DFT results

HSE06 predicts that a (110) film of PtPdCu2 (about 8 Å thick, with Au for the outermost Cu) has a calculated band gap of 0.00 eV.